Within rev-vdW-DF2, P2 on Ir(111) is found to have a net Bader charge on the adsorbate of 0.39 e, a work function change on adsorption (one adsorbate per 1.03 nm²) of -0.27 eV and a highest harmonic wavenumber of the adsorbate of 361 cm-1.
Within rev-vdW-DF2, CH3CNHCH3 adsorbed on Ni/Si-terminated NiSi(111) is found to have a net Bader charge on the adsorbate of -1.27 e, a work function change on adsorption (one adsorbate per 1.16 nm²) of -0.97 eV and a highest harmonic wavenumber of the adsorbate of 3242 cm-1.